First-principles data

Compound & Space group & Case & Functional & Remark & Result \\
\hline
gas-phase dissociation TaCl5(NHMe2)⁺ (in loosely held pieces) → TaCl5 + HNMe2⁺ & - & - & ωB97M-V//ωB97X-D3(BJ) & not checked against measurements & ΔE of dissociation at 0 K 0.55 eV \\
amorphous InGaZnO4 of low density (5.24 g/cm³) & - & In atom (with a share of the trapped electrons; neighbours O at 2.12, 2.14, 2.39 and 2.43 Å; nearest metal Ga at 2.64 Å; 1.92 Å from the defect) at an O vacancy (charge 0; the missing O was bonded to 1 In, 1 Ga and 2 Zn; nearest metals Ga at 1.5 Å, In at 1.9 Å, Zn at 2.4 Å, Zn at 2.5 Å and Zn at 3.6 Å) & HSE06 on r2SCAN geometries & such values missed their lab check, which had only other elements; a learned potential made the glass & ¹¹⁵In nuclear quadrupole coupling constant (C_Q) -388 MHz; asymmetry parameter of the nuclear quadrupole interaction 0.53 \\
monoclinic HfO$_{2}$ & - & Si replacing O (SiO), Wyckoff position 4e, coordinated by 3 Hf and 1 O at 2.19 Å on average, chemical potentials chosen to minimize the formation energy, μ_Si = 0 eV and μ_O = -4.85 eV referenced to the elements & r2SCAN with HSE06 band edges & not checked against measurements & formation energy at the VBM for charge state -3 20.19 eV; formation energy at the VBM for charge state -4 25.65 eV \\
amorphous indium gallium zinc oxide with an atomic ratio of In:Ga:Zn = 1:1:2 & - & In atom (with a share of the trapped electrons; neighbours O at 2.11, 2.23, 2.24, 2.32 and 2.32 Å; nearest metal In at 2.86 Å; 3.62 Å from the defect) at an O vacancy holding one H (charge -1; as H on metal; the missing O was bonded to 1 In and 2 Zn; nearest metals Zn at 1.9 Å, Zn at 2.3 Å, Zn at 2.9 Å, In at 2.9 Å and Zn at 3.3 Å) & DFT (r2SCAN) & a learned potential made the glass; it may ionize in a larger cell; metals trap two of the electrons, and in HSE06 such forms are almost never as stable as charge +1; includes a lasting rearrangement of the glass & increase in s-electron count within the atomic sphere relative to the same atom without the defect 0.07 \\
amorphous MoO$_{3}$ with 4.1 OH/nm² (model of the native oxide on Mo) & - & reaction O-H* + Ru(tmm)(CO)3 → O-Ru(CO)3(tmm·H)* (Ru(tmm)(CO)3 = tricarbonyl(trimethylenemethane)ruthenium) at a full inhibitor layer of (dimethylamino)trimethylsilane (bound by SiMe3(NMe2) + H* → SiC3H9* + C2H7N; 2.7 per nm²), 1.46 nm² supercell, gas pressure 10 Pa & transition-state theory on optB88-vdW//r2SCAN+rVV10 & not checked against measurements; a higher saddle may lie on the way; a surface atom is drawn up, over an unknown barrier; an unconfirmed saddle; one patch of a glass that a learned potential made; the product can fall back, so it assumes a further step that takes 1 s; with estimated vibrations & log10(r$_{net}$ / s⁻¹) per site at 150 °C, competing reactions neglected -12.2; log10(r$_{net}$ / s⁻¹) per site at 250 °C, competing reactions neglected -12.4; log10(r$_{net}$ / s⁻¹) per site at 350 °C, competing reactions neglected -12.6 \\
NO adsorbed on Ni(111) & - & - & r2SCAN+rVV10//rev-vdW-DF2 & the same calculation in rev-vdW-DF2 missed its lab check on binding energies & harmonic Gibbs free energy of adsorption at 10 Pa and 200 °C -1.32 eV; harmonic Gibbs free energy of adsorption at 10 Pa and 300 °C -1.07 eV; harmonic Gibbs free energy of adsorption at 10 Pa and 400 °C -0.82 eV \\
amorphous indium gallium zinc oxide with an atomic ratio of In:Ga:Zn = 2:2:1 & - & O atom (bonded to 2 In and 1 Ga at 1.83 to 2.14 Å), defect-free, melt-quenched sample 5 & HSE06 on r2SCAN geometries & such values missed their lab check; a learned potential made the glass; the sign means little, as η is near 1 & ¹⁷O C_Q 5.54 MHz \\
methylated a-SiO$_{2}$ slab modeling SiOCH, bearing 2.8 Si-CH$_{3}$ groups and 1.4 OH groups per nm² & - & reaction O-H* + Hf(MeCp)2Me(OMe) → O-Hf(MeCp)2Me* + MeOH (Hf(MeCp)2Me(OMe) = methoxo(methyl)bis(methylcyclopentadienyl)hafnium), 1.45 nm² supercell, gas pressure 10 Pa & transition-state theory on rev-vdW-DF2//r2SCAN+rVV10 & this method missed its lab check on sticking probabilities; one patch of a glass that a learned potential made; the slab may have a lower form & Arrhenius E$_{a}$ of the reaction from the adsorbed state at 250 °C 0.49 eV; decadic logarithm of the rate coefficient in s⁻¹ for reaction out of the adsorbed state at 250 °C 7.3; decadic logarithm of the reverse reaction rate constant, k in s⁻¹, at 250 °C 12.2; log10 of the reactive sticking probability at 250 °C -4.5 \\
wurtzite GaN & P6$_{3}$mc & Ti replacing Ga (TiGa), charge 0, spin 1/2, about Cs symmetry, nucleus: Ti with 4 N at 1.99 to 2.04 Å, part of the defect and with the most spin & r2SCAN on HSE06 geometries & transition-metal guests' couplings missed their lab check; the orbital term is left out, and may be large; in a test radical the isotropic part was over 25% off the all-electron value & anisotropic HFCC b(⁴⁷Ti) in A∥ = A$_{iso}$ + 2b 14.4 MHz \\
aluminum–gallium co-doped tetragonal Hf$_{0.5}$Zr$_{0.5}$O$_{2}$ (P42/nmc), on 3.12% and 3.12% of cation sites respectively, with 1.56% of O sites vacant as compensation & - & zero pressure, one Hf$_{15}$Zr$_{15}$AlGaO$_{63}$ SQS & r2SCAN+rVV10 & - & effective CN of Ga 4.0; average bond length of Ga 1.897 angstrom; effective CN of O 3.1; average bond length of O 2.111 angstrom \\
Cu2O(100) with 5.6 bridging OH per nm² (a model of copper's native oxide) & - & inhibitor layer of aniline (bound by aniline + OH* → C6H6N* + H2O), 1.43 nm² cell & optB88-vdW//r2SCAN+rVV10 & r2SCAN+rVV10 missed its lab check on layers' densities and losses & incremental reaction energy per molecule from 4.2 to 4.9 molecules per nm² 0.18 eV \\
the gas-phase abstraction Ru(acac)2(CO)2 + H → Ru(CH3C(O)CHC(CH2)O)(acac)(CO)2 + H2 & - & acac: acetylacetonate & ωB97X-D3(BJ) & - & C–H interatomic distance for the bond that reacts in the first reactant 1.10 angstrom; C–H Mayer bond order in the first reactant (reacting bond) 0.96; net charge on the Ru atom in reactant 1 by Hirshfeld partitioning 0.45 e; Hirshfeld (stockholder) charge on the carbon atom at the site of reaction in the first reactant -0.11 e \\
an NbOI2-type monolayer of NbOBr2 & - & at -2% strain along the metal-oxygen chain axis with the other axis held, relaxed from a polar start & DFT (PBEsol) & not checked against measurements; it has no polar well & lattice constant along the metal-oxygen chain axis 3.786 Å; lattice constant along the halogen-bridged axis 6.966 Å; thickness between the outermost atomic planes 4.17 angstrom; metal dimerization (long minus short metal-metal distance across the halogen bridges) 0.976 Å; 2D stress along the metal-oxygen chain axis (positive if tensile) -3.19 N/m; 2D stress along the halogen-bridged axis (positive if tensile) -0.05 N/m \\
tantalum carbide (TaC) & Fm-3m & vacancy-mediated Al diffusion, replacing tantalum, paired with a vacancy on the Ta sublattice, rich limits from elemental solids or vacancy formation energy falling to zero, secondary compounds ignored & RPBE on r2SCAN geometries & the same calculation in r2SCAN missed its lab check; diffusion in real samples may be far faster & diffusion activation energy at the equilibrium vacancy concentration under Ta-rich conditions 7.38 eV; diffusion activation energy at the equilibrium vacancy concentration under C-rich conditions 6.97 eV \\
single gas-phase pair of neutral As and Se atoms & - & lowest-energy state found, classical scattering from the repulsive branch, as a function of c.m. collision energy & scalar-relativistic Hartree-Fock & not checked against measurements & diffusion cross section at 100 eV 4.13 Å²; diffusion cross section at 300 eV 2.51 Å²; diffusion cross section at 1000 eV 1.39 Å²; diffusion cross section at 3000 eV 0.725 Å² \\
reaction H$_{3}$PO$_{4}$ + SiF$_{3}$(OH) → H$_{2}$O + SiF$_{3}$(OP(O)(OH)$_{2}$) in water & - & undissociated solutes at 1 mol L⁻¹ in pure water, no explicit solvent molecules & ωB97M-V/SMD//B3LYP-D4 & checked against only a few measurements & free energy of reaction ΔG$_{r}$ (T = 25 °C) 24.4 kJ mol⁻¹; electronic energy of reaction 8.3 kJ mol⁻¹ \\
decomposition of surface-bound SiH$_{4}$ to surface-bound SiH$_{3}$ and H on Mo(110) with 3.6 coadsorbed Br atoms per nm² & - & simulation cell of 1.12 nm² in the surface plane & optB88-vdW//rev-vdW-DF2 & the same calculation in rev-vdW-DF2 missed its lab check on clean surfaces' barriers; the clean surface's value is doubtful & E$_{TS}$(covered) − E$_{TS}$(clean), both relative to the gas phase 0.33 eV \\
bixbyite In$_{2}$O$_{3}$ & Ia-3 & C–C defect pair (CO–CO), lowest-energy configuration for each charge state & hybrid DFT (HSE06) & not checked against measurements & ΔE$_{form}$ at ε$_{vol}$ = -1.5% (hydrostatic), q = +4, E$_{F}$ at VBM 356 meV; ΔE$_{form}$ at ε$_{vol}$ = +1.5% (hydrostatic), q = +4, E$_{F}$ at VBM -359 meV; E$_{f}$(ε) − E$_{f}$(0) for charge state q = +4 with E$_{F}$ at the VBM, biaxial strain ε = -2% in the (001) plane, most favorable orientation 576 meV; E$_{f}$(ε) − E$_{f}$(0) for charge state q = +4 with E$_{F}$ at the VBM, biaxial strain ε = +2% in the (001) plane, most favorable orientation -437 meV; formation energy at -1% strain under [110] uniaxial stress relative to the unstrained crystal, charge state +4, energetically most favourable orientation, Fermi level at the valence band maximum 83 meV; formation energy at +1% strain under [110] uniaxial stress relative to the unstrained crystal, charge state +4, energetically most favourable orientation, Fermi level at the valence band maximum -101 meV \\
H–Si(110) (every top-layer Si singly H-terminated) & - & reaction Si-H* + PH3 → Si-PH2* + H2, lateral cell area: 1.25 nm² & ωB97M-V//r2SCAN+rVV10 & not checked against measurements & ΔE$_{rxn}$ (separated reactants → adsorbed products) -0.15 eV; energy of the separated products relative to the separated reactants -0.10 eV; desorption energy of the gaseous by-product 0.04 eV \\
molecule of O$_{2}$ occupying an interstice in an amorphous oxide of In and Ga in the atomic ratio 1:2 & - & void-adjacent site where it sits as triplet O$_{2}$ in charge state 0, neither O bonded to a metal, E$_{F}$ at the CBM, relative to O$_{2}$ gas & hybrid DFT (HSE06) & a learned potential made the glass; not checked against measurements, and a related check on crystals missed; without dispersion; one site in one model; includes a lasting rearrangement of the glass & formation energy in charge state -1 0.70 eV; formation energy in charge state -2 0.09 eV \\
single gas-phase pair of neutral N and Na atoms & - & most stable electronic state found, E = 0 for the dissociated atoms & scalar-relativistic CCSD(T) & not checked against measurements & pair interaction energy at an interatomic distance of 0.7 Å 73.03 eV; pair interaction energy at an interatomic distance of 0.8 Å 45.26 eV; pair interaction energy at an interatomic distance of 0.9 Å 29.59 eV; pair interaction energy at an interatomic distance of 1 Å 20.16 eV; pair interaction energy at an interatomic distance of 1.1 Å 14.03 eV; pair interaction energy at an interatomic distance of 1.2 Å 9.798 eV \\
bond scission of adsorbed CH$_{3}$NHCH$_{2}$ that gives CH$_{3}$NHCH* and H* on ruthenium (10-11) & - & - & RPBE//rev-vdW-DF2 & - & activation barrier relative to the adsorbed reactant 0.38 eV \\
gas-phase ligand exchange Ru(Me-amd)2(CO)2 + Al(CH3)3 → Ru(Me-amd)(CH3)(CO)2 + Al(Me-amd)(CH3)2 & - & Me-amd: N,N'-dimethylacetamidinate & transition-state theory with Eckart tunneling on PBE0-D3(BJ)//ωB97X-D3(BJ) & not checked against measurements; overstated, as the saddle lies below the reactants & log₁₀ of the rate coefficient in cm³ molecule⁻¹ s⁻¹ at 100 °C in the high-pressure limit -15.5; log₁₀ of the rate coefficient in cm³ molecule⁻¹ s⁻¹ at 200 °C in the high-pressure limit -15.8; log₁₀ of the rate coefficient in cm³ molecule⁻¹ s⁻¹ at 300 °C in the high-pressure limit -15.9; log₁₀ of the rate coefficient in cm³ molecule⁻¹ s⁻¹ at 400 °C in the high-pressure limit -15.9 \\
N2O adsorbed on fluorinated rutile TiO2(110), with 5.2 terminal F and 5.2 bridging F per nm² & - & coverage 0.87 per nm², intact & rev-vdW-DF2//r2SCAN+rVV10 & not checked against measurements; depends on the slab's thickness; the surface is metastable, as it has a lower form & electronic adsorption energy ΔE$_{ads}$, exothermic negative -0.15 eV \\
atomic Si adsorbed on Al-terminated θ-CuAl2(001) & - & - & rev-vdW-DF2 & - & sum of net atomic Bader charges over the adsorbate -1.31 e; adsorption-induced work function shift Δφ for a surface area of 1.46 nm² per adsorbate 0.15 eV; highest harmonic vibrational frequency of the adsorbate 253 cm-1 \\
gas-phase dissociation TeH(SMe)⁺ → Te(SMe) + H⁺ & - & - & ωB97M-V//ωB97X-D3(BJ) & not checked against measurements & ΔE of dissociation at 0 K 7.89 eV \\
Ag & Fm-3m & free-standing 2.37 nm thick (111) film, 10 atomic layers & DFT (r2SCAN) & - & N(E$_{F}$) 0.269 states/(eV atom) \\
rutile SnO$_{2}$ & P4$_{2}$/mnm & interstitial Fe atom (Fe$_{i}$) & r2SCAN with HSE06 band edges & a lower state may be missing; an unsure finite-size correction & zero-phonon transition energy for hole capture by the q = +2 defect 1.62 eV; structural relaxation energy after a defect of charge +2 captures a hole 1.04 eV; average phonon energy for hole capture in charge state +2 59 meV; lower-bound estimate of the Huang–Rhys parameter S for hole trapping in charge state +2 17.6; classical nonradiative hole-trapping barrier (defect charge +2 before capture) 0.08 eV \\
rutile TiO$_{2}$ with 3 substitutional Ga_Ti and 1 interstitial Ga in 16 formula units & - & minimum-energy configuration among those tried, relaxed to σ = 0, SG P1, ideal rutile axes a ≤ b, one domain, 0 K, constant strain & r2SCAN+rVV10 with PBEsol's Born charges and ε∞ & this method missed its lab check; the rutile cell can't hold a distortion that may lower it; undoped rutile TiO2 comes out much too soft & lowest eigenvalue of ε(0) 37.1; intermediate principal value of the static permittivity tensor 47.5; largest principal static dielectric constant 52.9 \\
decomposition BBB* → B2* + B* over Al-terminated γ-TiAl(110) & - & - & harmonic transition-state theory on r2SCAN+rVV10//rev-vdW-DF2 & the same calculation in rev-vdW-DF2 missed its lab check on barriers; the saddle has no imaginary mode on a rigid slab; the surface itself rearranges; the slab's lower magnetic state isn't used & log10(k$_{f}$/s⁻¹) at 200 °C -2.3; log10(k$_{f}$/s⁻¹) at 300 °C 0.4; log10(k$_{f}$/s⁻¹) at 400 °C 2.3; log10 of the reverse rate constant in s⁻¹ at 300 °C, per site at unit coverages 8.0 \\
aqueous conversion of [Fe(C3H7NO2)(OH)(H2O)4]²⁺ (octahedral, sextet, ligand bound by 1 carboxyl O, protonated at amine N) to [Fe(C3H7NO2)(OH)(H2O)3]²⁺ (octahedral, sextet, ligand bound by 2 carboxyl O, protonated at amine N) & - & balanced by liquid water; ligand, in any protonation state: L-alaninate & r2SCAN-D4/SMD//B3LYP-D4 with no outer waters & not checked against measurements & Gibbs energy change under standard-state conditions at 25 °C 8.7 kJ mol⁻¹ \\
TiN(001)/a-HfO$_{2}$/TiN(001) MIM structure with 5.2 added oxygen atoms per nm² & - & added Cl atom (bonded to 4 Ti at 2.40 to 2.55 Å and 1 Hf at 2.90 Å; in the electrode's outer plane) at Cl on N's site (in the electrode's outer plane) in a stack & DFT (r2SCAN) & one small model of the interface; the stack has a lower, rebuilt form; includes a wider rearrangement of the stack; atoms move off their sites & ground-state Bader charge of Cl -0.75 e \\